crystal & case & theory & remark & maximum Nd displacement from the ideal position [Å] & maximum O displacement from the ideal position [Å] \\
\hline
anatase-phase TiO2 with 2 Nd substituted for Ti and 1 O atom removed in a cell of 16 formula units & lowest arrangement found, stress-free, space group P1 & r2SCAN+rVV10 & not checked against measurements; the anatase cell is partly reconstructed; functionals give different space groups & 1.59 & 1.17 \\